Computed values

Task: estimate the DFT (PBEsol) result for WRh2Al (P4/mmm).
Answer: c13 187.8 GPa, c33 370.5 GPa, c44 175.5 GPa, Poisson's ratio (Voigt–Reuss–Hill average) 0.263, polycrystalline P-wave velocity 6.029 km s⁻¹ and S-wave velocity of the polycrystalline material 3.418 km s⁻¹

Q: What does r2SCAN meta-GGA give for MoRuSi (P-6m2) (on the lattice of MoRuGe)?
A: The c13 is 77.07 GPa, the c33 is 445.4 GPa, the c44 is 65.94 GPa, the Poisson's ratio (Voigt–Reuss–Hill average) is 0.339, the polycrystalline P-wave velocity is 6.143 km s⁻¹ and the S-wave velocity of the polycrystalline material is 3.031 km s⁻¹.